Calculated properties

According to r2SCAN, tetragonal Sc₂TiAlN (scandium titanium aluminum nitride) (space group #123) has an absorption of a small sphere in water (400 to 700 nm) of 12 μm²/μm³ and an absorption of a small sphere in water (700 to 1350 nm) of 4.6 μm²/μm³.

At the r2SCAN+rVV10 level, rhombohedral Y₈Sn₃GeTe₄ (space group #166) shows an absorption of a small sphere in water (400 to 700 nm) of 15 μm²/μm³ and an absorption of a small sphere in water (700 to 1350 nm) of 6.0 μm²/μm³.

According to r2SCAN, YPdGa4 (space group Cmcm) has an absorption of a small sphere in water (400 to 700 nm) of 12 μm²/μm³ and an absorption of a small sphere in water (700 to 1350 nm) of 3.7 μm²/μm³.

According to r2SCAN, tetragonal intermetallic TiPd₆Al (space group #123) has an absorption of a small sphere in water (400 to 700 nm) of 10 μm²/μm³ and an absorption of a small sphere in water (700 to 1350 nm) of 2.8 μm²/μm³.

According to r2SCAN, cubic NiCr₂S₄ (nickel chromium sulfide) (space group #227) has an absorption of a small sphere in water (400 to 700 nm) of 9.9 μm²/μm³ and an absorption of a small sphere in water (700 to 1350 nm) of 7.4 μm²/μm³.

At the r2SCAN level, triclinic intermetallic Zn₂In₃Ga₄ (space group #2) shows an absorption of a small sphere in water (400 to 700 nm) of 5.6 μm²/μm³ and an absorption of a small sphere in water (700 to 1350 nm) of 2.3 μm²/μm³.

At the r2SCAN level, LaMg2Rh2 (space group I4/mmm) shows an absorption of a small sphere in water (400 to 700 nm) of 14 μm²/μm³ and an absorption of a small sphere in water (700 to 1350 nm) of 5.0 μm²/μm³.

According to r2SCAN, monoclinic intermetallic Mg₈Rh₂In (space group #12) has an absorption of a small sphere in water (400 to 700 nm) of 16 μm²/μm³ and an absorption of a small sphere in water (700 to 1350 nm) of 3.8 μm²/μm³.

At the r2SCAN level, orthorhombic YZrSi₂ (yttrium zirconium silicide) (space group #26) shows an absorption of a small sphere in water (400 to 700 nm) of 13 μm²/μm³ and an absorption of a small sphere in water (700 to 1350 nm) of 5.6 μm²/μm³.

According to r2SCAN, tetragonal intermetallic Ba₂CaPt₂ (space group #127) has an absorption of a small sphere in water (400 to 700 nm) of 15 μm²/μm³ and an absorption of a small sphere in water (700 to 1350 nm) of 8.4 μm²/μm³.

At the r2SCAN level, Sr3Pd3Sn (space group Cmcm) shows an absorption of a small sphere in water (400 to 700 nm) of 29 μm²/μm³ and an absorption of a small sphere in water (700 to 1350 nm) of 6.7 μm²/μm³.

At the r2SCAN level, cubic RuRhGaGe (ruthenium rhodium gallium germanide) (space group #216) shows an absorption of a small sphere in water (400 to 700 nm) of 15 μm²/μm³ and an absorption of a small sphere in water (700 to 1350 nm) of 5.7 μm²/μm³.

At the r2SCAN level, BaSrInSn (space group Amm2) shows an absorption of a small sphere in water (400 to 700 nm) of 15 μm²/μm³ and an absorption of a small sphere in water (700 to 1350 nm) of 5.2 μm²/μm³.

At the r2SCAN level, La2C2Bi (space group C2/c) shows an absorption of a small sphere in water (400 to 700 nm) of 17 μm²/μm³ and an absorption of a small sphere in water (700 to 1350 nm) of 6.3 μm²/μm³.

At the r2SCAN level, tetragonal intermetallic Sc₅BeAl₄ (space group #123) shows an absorption of a small sphere in water (400 to 700 nm) of 14 μm²/μm³ and an absorption of a small sphere in water (700 to 1350 nm) of 3.8 μm²/μm³.

According to r2SCAN, tetragonal intermetallic La₂PdPt₄Zn₃ (space group #115) has an absorption of a small sphere in water (400 to 700 nm) of 17 μm²/μm³ and an absorption of a small sphere in water (700 to 1350 nm) of 5.4 μm²/μm³.

At the r2SCAN level, trigonal HfAgB (hafnium silver boride) (space group #164) shows an absorption of a small sphere in water (400 to 700 nm) of 23 μm²/μm³ and an absorption of a small sphere in water (700 to 1350 nm) of 4.3 μm²/μm³.

At the r2SCAN level, tetragonal intermetallic Sr₂Zn₃Al₄Sn (space group #115) shows an absorption of a small sphere in water (400 to 700 nm) of 10 μm²/μm³ and an absorption of a small sphere in water (700 to 1350 nm) of 5.5 μm²/μm³.

According to r2SCAN+rVV10, hexagonal RbPtP (rubidium platinum phosphide) (space group #187) has an absorption of a small sphere in water (400 to 700 nm) of 35 μm²/μm³ and an absorption of a small sphere in water (700 to 1350 nm) of 4.3 μm²/μm³.

At the r2SCAN level, trigonal Sc₄CBi₂N (space group #164) shows an absorption of a small sphere in water (400 to 700 nm) of 19 μm²/μm³ and an absorption of a small sphere in water (700 to 1350 nm) of 4.0 μm²/μm³.

According to r2SCAN, cubic intermetallic PdCuZn₂ (space group #225) has an absorption of a small sphere in water (400 to 700 nm) of 41 μm²/μm³ and an absorption of a small sphere in water (700 to 1350 nm) of 0.53 μm²/μm³.

According to r2SCAN, tetragonal intermetallic Mg₂NiCu₄Zn (space group #123) has an absorption of a small sphere in water (400 to 700 nm) of 22 μm²/μm³ and an absorption of a small sphere in water (700 to 1350 nm) of 3.3 μm²/μm³.

According to r2SCAN, tetragonal intermetallic Nb₃Ru₄Zn (space group #139) has an absorption of a small sphere in water (400 to 700 nm) of 6.9 μm²/μm³ and an absorption of a small sphere in water (700 to 1350 nm) of 2.8 μm²/μm³.

According to r2SCAN, tetragonal intermetallic Sr₂Pd₃AgIn₄ (space group #115) has an absorption of a small sphere in water (400 to 700 nm) of 36 μm²/μm³ and an absorption of a small sphere in water (700 to 1350 nm) of 4.4 μm²/μm³.

According to r2SCAN, Sr3Al2SnSi (space group Imm2) has an absorption of a small sphere in water (400 to 700 nm) of 12 μm²/μm³ and an absorption of a small sphere in water (700 to 1350 nm) of 4.0 μm²/μm³.

According to r2SCAN, MgNi3N (space group Pm-3m) has an absorption of a small sphere in water (400 to 700 nm) of 18 μm²/μm³ and an absorption of a small sphere in water (700 to 1350 nm) of 9.8 μm²/μm³.

According to r2SCAN, ErPd2Sn (space group Fm-3m) has an absorption of a small sphere in water (400 to 700 nm) of 25 μm²/μm³ and an absorption of a small sphere in water (700 to 1350 nm) of 5.8 μm²/μm³.

According to r2SCAN, tetragonal intermetallic Sc₃Pd₂In (space group #123) has an absorption of a small sphere in water (400 to 700 nm) of 23 μm²/μm³ and an absorption of a small sphere in water (700 to 1350 nm) of 8.3 μm²/μm³.

According to r2SCAN+rVV10, monoclinic SrLa₂YSe₄ (strontium lanthanum yttrium selenide) (space group #10) has an absorption of a small sphere in water (400 to 700 nm) of 23 μm²/μm³ and an absorption of a small sphere in water (700 to 1350 nm) of 28 μm²/μm³.

According to r2SCAN, tetragonal Mg₂Ni₃IrSi₄ (magnesium nickel iridium silicide) (space group #115) has an absorption of a small sphere in water (400 to 700 nm) of 16 μm²/μm³ and an absorption of a small sphere in water (700 to 1350 nm) of 5.5 μm²/μm³.

According to r2SCAN+U, orthorhombic CoO₂ (cobalt oxide) (space group #60) has an absorption of a small sphere in water (400 to 700 nm) of 12 μm²/μm³ and an absorption of a small sphere in water (700 to 1350 nm) of 5.5 μm²/μm³.

According to r2SCAN, YScHf2N4 (space group Imma) has an absorption of a small sphere in water (400 to 700 nm) of 45 μm²/μm³ and an absorption of a small sphere in water (700 to 1350 nm) of 2.4 μm²/μm³.